r2SCAN gives an In atom (bonded to 6 O; 3.56 Å from the defect) at an O vacancy holding one H (charge -1; as H on metal; the missing O was bonded to 1 In and 3 Ga; nearest metals In at 1.5 Å, Ga at 1.7 Å, Ga at 2.1 Å, Ga at 2.7 Å and Ga at 3.0 Å) in non-crystalline In-Ga oxide of metal composition In:Ga = 1:1 (remark: not checked against measurements; a learned potential made the glass; metals trap two of the electrons, and in HSE06 such forms are almost never as stable as charge +1; includes a lasting rearrangement of the glass; without the cell's charged background, about 0.2 eV higher per unit of positive charge; with the core hole its sign may differ) an initial-state contribution to the In 1s binding energy shift from the average over In atoms in the defect-free film of 0.29 eV and a change in the atom's initial-state In 1s binding energy on introducing the defect of -0.02 eV. r2SCAN gives an In atom (bonded to 5 O; 3.89 Å from the defect) at interstitial H (charge -1; as a hydroxyl; nearest metals Zn at 2.6 Å, In at 2.7 Å, Ga at 2.8 Å, Zn at 2.8 Å and In at 2.8 Å) in amorphous 5:1:6 indium-gallium-zinc oxide (remark: not checked against measurements; a learned potential made the glass; it may ionize in a larger cell; metals trap two of the electrons, and in HSE06 such forms are almost never as stable as charge +1; without the cell's charged background, about 0.2 eV higher per unit of positive charge; with the core hole its sign may differ) an initial-state contribution to the In 1s binding energy shift from the average over In atoms in the defect-free film of 0.00 eV and a change in the atom's initial-state In 1s binding energy on introducing the defect of 0.01 eV. r2SCAN gives an In atom (bonded to 5 O; to 6 O without the defect; 2.54 Å from the defect) at interstitial H (charge -1; as a hydroxyl; nearest metals Ga at 2.3 Å, In at 2.5 Å, In at 2.5 Å, In at 2.8 Å and Ga at 3.1 Å) in non-crystalline In-Ga oxide of metal composition In:Ga = 1:2 (remark: not checked against measurements; a learned potential made the glass; metals trap two of the electrons, and in HSE06 such forms are almost never as stable as charge +1; includes a lasting rearrangement of the glass; without the cell's charged background, about 0.2 eV higher per unit of positive charge; with the core hole its sign may differ) an initial-state contribution to the In 1s binding energy shift from the average over In atoms in the defect-free film of -0.09 eV and a change in the atom's initial-state In 1s binding energy on introducing the defect of 0.61 eV. r2SCAN gives an In atom (bonded to 4 O and 1 H; to 5 O without the defect; 1.90 Å from the defect) at an O vacancy holding one H (charge +1; as H on metal; the missing O was bonded to 1 In, 1 Ga and 2 Zn; nearest metals In at 2.0 Å, Zn at 2.1 Å, Zn at 2.3 Å, Ga at 2.5 Å and In at 3.6 Å) in amorphous 3:2:1 indium-gallium-zinc oxide (remark: not checked against measurements; a learned potential made the glass; includes a lasting rearrangement of the glass; without the cell's charged background, about 0.2 eV higher per unit of positive charge; with the core hole its sign may differ) an initial-state contribution to the In 1s binding energy shift from the average over In atoms in the defect-free film of 0.58 eV and a change in the atom's initial-state In 1s binding energy on introducing the defect of 0.31 eV. r2SCAN gives an In atom (bonded to 5 O; 2.30 Å from the defect) at an O vacancy (charge +2; the missing O was bonded to 2 In and 2 Zn; nearest metals In at 2.3 Å, In at 2.5 Å, Zn at 2.5 Å, Zn at 2.7 Å and Zn at 2.8 Å) in amorphous 5:1:3 indium-gallium-zinc oxide (remark: not checked against measurements; a learned potential made the glass; includes a lasting rearrangement of the glass; without the cell's charged background, about 0.2 eV higher per unit of positive charge; with the core hole its sign may differ) an initial-state contribution to the In 1s binding energy shift from the average over In atoms in the defect-free film of 0.62 eV and a change in the atom's initial-state In 1s binding energy on introducing the defect of 0.39 eV. r2SCAN predicts that an In atom (bonded to 5 O; 3.64 Å from the defect) at interstitial H (charge -1; as H on metal; nearest metals Ga at 1.7 Å, In at 1.9 Å, Ga at 3.0 Å, In at 3.2 Å and In at 3.4 Å) in non-crystalline In-Ga oxide of metal composition In:Ga = 2:1 (remark: not checked against measurements; a learned potential made the glass; the structure isn't a minimum in HSE06; usually not the lowest form at this charge; without the cell's charged background, about 0.2 eV higher per unit of positive charge; with the core hole its sign may differ) has an initial-state contribution to the In 1s binding energy shift from the average over In atoms in the defect-free film of -0.04 eV and a change in the atom's initial-state In 1s binding energy on introducing the defect of -0.12 eV. r2SCAN predicts that an In atom (bonded to 5 O; 3.40 Å from the defect) at interstitial H (charge +1; as a hydroxyl; nearest metals Zn at 2.5 Å, In at 2.6 Å, In at 2.6 Å, In at 3.3 Å and Zn at 3.4 Å) in amorphous 4:1:1 indium-gallium-zinc oxide (remark: not checked against measurements; a learned potential made the glass; without the cell's charged background, about 0.2 eV higher per unit of positive charge; with the core hole its sign may differ) has an initial-state contribution to the In 1s binding energy shift from the average over In atoms in the defect-free film of 0.43 eV and a change in the atom's initial-state In 1s binding energy on introducing the defect of -0.02 eV. r2SCAN gives an In atom (bonded to 5 O; 3.22 Å from the defect) at an O vacancy holding one H (charge +1; as H on metal; the missing O was bonded to 2 In and 1 Zn; nearest metals Zn at 1.9 Å, In at 2.2 Å, In at 2.5 Å, Zn at 3.2 Å and In at 3.2 Å) in amorphous In-Zn oxide (In:Zn = 5:1) (remark: not checked against measurements; a learned potential made the glass; without the cell's charged background, about 0.2 eV higher per unit of positive charge; with the core hole its sign may differ) an initial-state contribution to the In 1s binding energy shift from the average over In atoms in the defect-free film of 0.42 eV and a change in the atom's initial-state In 1s binding energy on introducing the defect of 0.01 eV. r2SCAN gives an In atom (bonded to 5 O; to 4 O without the defect; 2.71 Å from the defect) at interstitial H (charge -1; as a hydroxyl; nearest metals In at 2.4 Å, In at 2.5 Å, Zn at 2.6 Å, In at 2.7 Å and In at 2.8 Å) in amorphous In-Zn oxide (In:Zn = 2:1) (remark: not checked against measurements; a learned potential made the glass; it may ionize in a larger cell; metals trap two of the electrons, and in HSE06 such forms are almost never as stable as charge +1; includes a lasting rearrangement of the glass; without the cell's charged background, about 0.2 eV higher per unit of positive charge; with the core hole its sign may differ) an initial-state contribution to the In 1s binding energy shift from the average over In atoms in the defect-free film of 0.01 eV and a change in the atom's initial-state In 1s binding energy on introducing the defect of -0.16 eV. r2SCAN gives an In atom (bonded to 5 O; 2.68 Å from the defect) at interstitial H (charge -1; as a hydroxyl; nearest metals In at 2.6 Å, In at 2.7 Å, In at 2.7 Å, In at 2.8 Å and In at 2.9 Å) in amorphous 2:3:1 indium-gallium-zinc oxide (remark: not checked against measurements; a learned potential made the glass; it may ionize in a larger cell; metals trap two of the electrons, and in HSE06 such forms are almost never as stable as charge +1; includes a lasting rearrangement of the glass; without the cell's charged background, about 0.2 eV higher per unit of positive charge; with the core hole its sign may differ) an initial-state contribution to the In 1s binding energy shift from the average over In atoms in the defect-free film of -0.17 eV and a change in the atom's initial-state In 1s binding energy on introducing the defect of 0.01 eV. r2SCAN predicts that an In atom (neighbours O at 2.03, 2.05, 2.05 and 2.10 Å; nearest metal Zn at 2.95 Å) in non-crystalline In-Zn oxide of metal composition In:Zn = 1:5 (defect-free quenched configuration #6) (remark: not checked against measurements; a learned potential made the glass) has an initial-state contribution to the In 1s binding energy shift from the average over In atoms in the defect-free film of 0.33 eV. r2SCAN predicts that an In atom (bonded to 5 O; 2.68 Å from the defect) at interstitial H (charge +1; as a hydroxyl; nearest metals In at 2.7 Å, In at 2.7 Å, In at 2.8 Å, Ga at 3.1 Å and In at 3.5 Å) in non-crystalline In-Ga oxide of metal composition In:Ga = 3:1 (remark: not checked against measurements; a learned potential made the glass; without the cell's charged background, about 0.2 eV higher per unit of positive charge; with the core hole its sign may differ) has an initial-state contribution to the In 1s binding energy shift from the average over In atoms in the defect-free film of 0.13 eV and a change in the atom's initial-state In 1s binding energy on introducing the defect of 0.33 eV. r2SCAN predicts that an In atom (bonded to 6 O; 3.66 Å from the defect) at an O vacancy (charge 0; the missing O was bonded to 2 In and 1 Ga; nearest metals In at 1.4 Å, Ga at 1.8 Å, In at 2.9 Å, In at 3.3 Å and Zn at 3.5 Å) in amorphous 3:1:1 indium-gallium-zinc oxide (remark: not checked against measurements; a learned potential made the glass; includes a lasting rearrangement of the glass; with the core hole its sign may differ) has an initial-state contribution to the In 1s binding energy shift from the average over In atoms in the defect-free film of -0.36 eV and a change in the atom's initial-state In 1s binding energy on introducing the defect of -0.04 eV. r2SCAN gives an In atom (bonded to 5 O; 3.26 Å from the defect) at interstitial H (charge -1; as H on metal; nearest metals Zn at 1.6 Å, Ga at 1.7 Å, Zn at 3.0 Å, Ga at 3.2 Å and In at 3.3 Å) in amorphous InGaZnO4 (cooled at 3 K/ps) (remark: not checked against measurements; a learned potential made the glass; usually not the lowest form at this charge; without the cell's charged background, about 0.2 eV higher per unit of positive charge; with the core hole its sign may differ) an initial-state contribution to the In 1s binding energy shift from the average over In atoms in the defect-free film of 0.28 eV and a change in the atom's initial-state In 1s binding energy on introducing the defect of 0.08 eV. r2SCAN predicts that an In atom (bonded to 5 O and 1 H; to 6 O without the defect; 2.08 Å from the defect) at interstitial H (charge -1; as H on metal; nearest metals In at 1.9 Å, In at 2.1 Å, In at 2.9 Å, In at 3.3 Å and In at 3.4 Å) in amorphous In2O3 (remark: not checked against measurements; a learned potential made the glass; usually not the lowest form at this charge; without the cell's charged background, about 0.2 eV higher per unit of positive charge; with the core hole its sign may differ) has an initial-state contribution to the In 1s binding energy shift from the average over In atoms in the defect-free film of -0.01 eV and a change in the atom's initial-state In 1s binding energy on introducing the defect of -0.13 eV. r2SCAN gives an In atom (bonded to 5 O and 1 H; to 6 O without the defect; 2.19 Å from the defect) at an O vacancy holding two H (charge 0; as two H on metals; the missing O was bonded to 1 Ga and 3 Zn; nearest metals Zn at 1.9 Å, Zn at 2.0 Å, Zn at 2.5 Å, Ga at 3.2 Å and Zn at 3.3 Å) in amorphous 2:1:3 indium-gallium-zinc oxide (remark: not checked against measurements; a learned potential made the glass; with the core hole its sign may differ) an initial-state contribution to the In 1s binding energy shift from the average over In atoms in the defect-free film of -0.12 eV and a change in the atom's initial-state In 1s binding energy on introducing the defect of 0.12 eV. r2SCAN gives an In atom (bonded to 5 O; 3.64 Å from the defect) at an O vacancy (charge +2; the missing O was bonded to 2 In and 1 Zn; nearest metals Zn at 1.9 Å, In at 2.2 Å, In at 2.3 Å, In at 3.2 Å and In at 3.5 Å) in amorphous In-Ga-Zn oxide (In:Ga:Zn = 10:1:1) (remark: not checked against measurements; a learned potential made the glass; without the cell's charged background, about 0.2 eV higher per unit of positive charge; with the core hole its sign may differ) an initial-state contribution to the In 1s binding energy shift from the average over In atoms in the defect-free film of 0.17 eV and a change in the atom's initial-state In 1s binding energy on introducing the defect of 0.15 eV. r2SCAN predicts that an In atom (bonded to 6 O; 3.84 Å from the defect) at an O vacancy (charge 0; the missing O was bonded to 2 In and 1 Zn; nearest metals In at 1.6 Å, Zn at 1.6 Å, In at 2.1 Å, Zn at 2.9 Å and Zn at 3.2 Å) in non-crystalline In-Zn oxide of metal composition In:Zn = 1:2 (remark: not checked against measurements; a learned potential made the glass; with the core hole its sign may differ) has an initial-state contribution to the In 1s binding energy shift from the average over In atoms in the defect-free film of -0.24 eV and a change in the atom's initial-state In 1s binding energy on introducing the defect of -0.05 eV. r2SCAN gives an In atom (bonded to 6 O; 2.79 Å from the defect) at an O vacancy with one H 3.3 Å away (charge -1; as H on metal; the missing O was bonded to 3 In and 1 Zn; the metals nearest to the vacant site are In at 1.7 Å, In at 2.1 Å, In at 2.5 Å, In at 2.7 Å and Zn at 3.7 Å) in amorphous 3:1:2 indium-gallium-zinc oxide (remark: not checked against measurements; a learned potential made the glass; it may ionize in a larger cell; metals trap two of the electrons, and in HSE06 such forms are almost never as stable as charge +1; without the cell's charged background, about 0.2 eV higher per unit of positive charge; with the core hole its sign may differ) an initial-state contribution to the In 1s binding energy shift from the average over In atoms in the defect-free film of -0.12 eV and a change in the atom's initial-state In 1s binding energy on introducing the defect of 0.43 eV. r2SCAN gives an In atom (with a share of the trapped electrons; neighbours O at 2.09, 2.10 and 2.15 Å; nearest metal In at 2.88 Å; 1.86 Å from the defect) at an O vacancy with one H 2.8 Å away (charge -1; as H on metal; the missing O was bonded to 3 In; the metals nearest to the vacant site are In at 1.9 Å, In at 2.0 Å, In at 2.5 Å, In at 3.1 Å and In at 3.2 Å) in amorphous 4:2:3 indium-gallium-zinc oxide (remark: not checked against measurements; a learned potential made the glass; metals trap two of the electrons, and in HSE06 such forms are almost never as stable as charge +1; without the cell's charged background, about 0.2 eV higher per unit of positive charge; with the core hole its sign may differ) an initial-state contribution to the In 1s binding energy shift from the average over In atoms in the defect-free film of 0.20 eV and a change in the atom's initial-state In 1s binding energy on introducing the defect of 0.70 eV. r2SCAN predicts that an In atom (bonded to 4 O and 1 H; to 5 O without the defect; 1.77 Å from the defect) at interstitial H (charge -1; as H on metal; nearest metals Ga at 1.7 Å, In at 1.8 Å, Zn at 3.0 Å, In at 3.0 Å and Zn at 3.1 Å) in amorphous 2:1:2 indium-gallium-zinc oxide (remark: not checked against measurements; a learned potential made the glass; usually not the lowest form at this charge; includes a lasting rearrangement of the glass; without the cell's charged background, about 0.2 eV higher per unit of positive charge; with the core hole its sign may differ) has an initial-state contribution to the In 1s binding energy shift from the average over In atoms in the defect-free film of 0.41 eV and a change in the atom's initial-state In 1s binding energy on introducing the defect of 0.05 eV. r2SCAN predicts that an In atom (neighbours O at 2.08, 2.08, 2.10, 2.22 and 2.38 Å; nearest metal Zn at 3.00 Å; 2.56 Å from the defect) at an O vacancy (charge +2; the missing O was bonded to 1 In, 1 Ga and 2 Zn; nearest metals Zn at 2.1 Å, Zn at 2.3 Å, Ga at 2.3 Å, In at 2.6 Å and Ga at 2.9 Å) in amorphous 1:1:4 indium-gallium-zinc oxide (remark: not checked against measurements; a learned potential made the glass; without the cell's charged background, about 0.2 eV higher per unit of positive charge; with the core hole its sign may differ) has an initial-state contribution to the In 1s binding energy shift from the average over In atoms in the defect-free film of 0.64 eV and a change in the atom's initial-state In 1s binding energy on introducing the defect of 0.56 eV. r2SCAN predicts that an In atom (bonded to 5 O; to 6 O without the defect; 2.31 Å from the defect) at an O vacancy (charge 0; the missing O was bonded to 3 In; nearest metals In at 2.0 Å, In at 2.3 Å, In at 2.6 Å, Zn at 3.2 Å and Zn at 3.3 Å) in non-crystalline In-Zn oxide of metal composition In:Zn = 1:1 (remark: not checked against measurements; a learned potential made the glass; it may ionize in a larger cell; with the core hole its sign may differ) has an initial-state contribution to the In 1s binding energy shift from the average over In atoms in the defect-free film of 0.18 eV and a change in the atom's initial-state In 1s binding energy on introducing the defect of 0.51 eV. r2SCAN predicts that an In atom (bonded to 5 O; to 4 O without the defect; 3.83 Å from the defect) at interstitial H (charge -1; as H on metal; nearest metals Ga at 1.5 Å, In at 2.5 Å, Ga at 2.8 Å, Ga at 2.9 Å and Ga at 3.2 Å) in non-crystalline In-Ga oxide of metal composition In:Ga = 1:5 (remark: not checked against measurements; a learned potential made the glass; usually not the lowest form at this charge; without the cell's charged background, about 0.2 eV higher per unit of positive charge; with the core hole its sign may differ) has an initial-state contribution to the In 1s binding energy shift from the average over In atoms in the defect-free film of 0.08 eV and a change in the atom's initial-state In 1s binding energy on introducing the defect of -0.26 eV.